Task: estimate the HSE06 result for InPS4 in I-4, No. 82.
Answer: lattice parameter along the a axis 5.793 Å and unit-cell edge length c 9.080 Å
Experiment gives it a = 5.6 Å (tetragonal).

Q: What does r2SCAN0 give for rocksalt neodymium nitride (remark: 4f levels left out)?
A: The calculated bandgap is 1.43 eV.